First-principles data

Calculations on tetragonal Nb1 O8 V1 Zr2 (I-4) with AM05 yield a calculated energy gap of 0.00 eV.
With PET-OMAD-S (machine-learned potential), we obtain for InGaS3 (R3c) a bulk modulus of 79 GPa.
Calculations on tetragonal Fe1 Mn1 (P4/mmm) with LDA (remark: doubtful) yield an electronic density of states near the Fermi level (within about 0.2 eV) of 1.411 states/eV per atom and a Fermi-surface average of vF of 3.436 10⁵ m/s.
Calculations on CdHg2Zn5S8 (Pm) with LDA yield a ΔHf of -0.68 eV/atom.
With HSE06, we obtain for monoclinic Bi4 S3 Se2 Te1 (Cm) (remark: doubtful: it includes the strain energy of another functional's geometry) a mixing energy relative to Bi4Se5Te and Bi4S5Te in the C2/m structure of 2.409 meV/atom.
Calculations on the (100) monoclinic Nb1 Ta5 surface (P2/m) (11.4 Å thick layer) with PBEsol yield a surface energy σ of 2.90 J m⁻².
Calculations on substitutional Sb in hexagonal-diamond germanium (2.78% Sb doping, +1.5% biaxial strain in the (0001) plane) with PBE yield a calculated HOMO-LUMO gap of 0.000 eV.
With PBEsol, we obtain for monoclinic Al3 B1 N4 (Cm) (remark: doubtful: the cell and its end members may not have kept one structure) a mixing energy relative to BN and AlN in the P63mc structure of 233.4 meV/atom.
With PBEsol, we obtain for a neutral vanadium vacancy in tetragonal sodium orthovanadate (Na3VO4) (I-42m) (32-atom supercell, referenced to the pure elements) an energy of formation of 12.95 eV.
Calculations on the (110) rock-salt lead selenide surface (8.6 Å thick layer) with revPBE yield an E_vac − E_VBM of 4.35 eV.
Calculations on the (100) monoclinic Ni3 Pd2 surface (C2/m) (11.0 Å thick layer) with MACE-MPA-0 (machine-learned potential) yield a surface energy σ of 1.98 J m⁻².
Calculations on the (010) surface of In2GaAs3 (Imm2) (12.6 Å film) with PBEsol yield a mean NN distance of 2.522 angstrom, a separation of the film's two opposite outermost atomic planes of 10.86 angstrom and a shortest interatomic contact of 2.461 angstrom.
With LDA, we obtain for Cr3AlO4Cl4 (Amm2) a direction-averaged hole mass mh (harmonic mean) of 0.875 m_0 and a maximum spin magnetic moment on a single atom of 3.054 μB.
With HSE06@PBE, we obtain for a neutral Al vacancy in wurtzite AlN (P63mc) (under -1.5% of biaxial strain in the (0001) plane, 36-atom cell) (remark: doubtful) a total spin moment per cell of 3 μB.
Calculations on a neutral In vacancy in wurtzite InN (P63mc) (36-atom cell) with PBEsol yield a calculated HOMO-LUMO gap of 0.000 eV.
Calculations on trigonal Co2 Ge2 Pt3 Ru2 Si2 (P3m1) with PBEsol yield a calculated energy gap of 0.00 eV.